PBEsol predicts that CsKGe₂As₂ in P3m1 has a shear modulus (Hill average) of 20.43 GPa, a Young's modulus (Hill average) of 50.93 GPa, an elastic constant C11 of 62.05 GPa, an elastic constant C12 of 22.74 GPa and an elastic constant C13 of 18.86 GPa.
PBEsol gives Ni₂CuSn in Fm-3m a formation energy of -0.18 eV/atom.
HSE06 gives LaYO3 in R-3 (+0.75% biaxial strain in the (11-20) plane) (remark: doubtful) a hole mass (harmonic mean over directions) of 1.425 m_e.
SevenNet-l3i5 (machine-learned potential) gives Ca₂ZrSnO₆ in Pm a shear modulus (Hill average) of 43.42 GPa, a Young's modulus (Hill average) of 115.8 GPa, a Poisson's ratio (Hill average) of 0.333, a longitudinal speed of sound in a polycrystal of 6.219 km/s, a transverse speed of sound in a polycrystal of 3.109 km/s and an elastic Debye temperature of 428.1 K.
PET-MAD-S 1.6 (machine-learned potential) gives NbW2 in Fd-3m a volume of 17.3 Å³/atom.
r2SCAN predicts that Nb₃VCr₂Co₂ in Fmm2 has a volume of 13.8 Å³/atom.
r2SCAN predicts that bismuth niobate in Cmc2₁ has a mean electron effective mass of 0.90 m_e.
PBEsol gives baddeleyite titanium dioxide (+1% uniaxial deformation along [010]) a mean electron effective mass of 1.63 m_e. Measurements on unstrained TiO2 (anatase, I41/amd) find an electron mass of 1 m_e (approximate).